DFT results

Compound	Space group	Case	measured	Theory	Remark	Result
GeS2	I-42d	Pd substituting for Ge, 1 in 10	undoped GeS2 (phase not stated): band gap 3.4 eV	DD-RSH-CAM	doubtful	calculated largest energy gap near the Fermi level 1.511 eV
LiAg3Pb4Te4F4	I-42m	-	-	r²SCAN	-	effective mass of electrons 0.28 m_e
ordered Ba0.75Ca0.25O	Pm-3m	-	-	PBEsol	-	bulk modulus 83 GPa
NiCu5Al6	Cmmm	V_Al× defect (next to 6 Al, 6 Cu and 2 Ni), 36-atom cell	-	r²SCAN	-	DOS within ~0.4 eV of E_F 0.219 states/eV per atom